Computed values

Within r2SCAN meta-GGA, Dy4Te3S4 [C2/m, #12] is found to have a D_calc of 6.33 g/cm³ and an energy above the convex hull of competing phases of -1 meV/atom. Bi3ZrGe6O18 [P3, #143] was studied in r2SCAN meta-GGA, where its D_calc equals 5.86 g/cm³, its energy above the convex hull of competing phases equals 137 meV/atom and its cohesive energy Ec equals 4.88 eV/atom.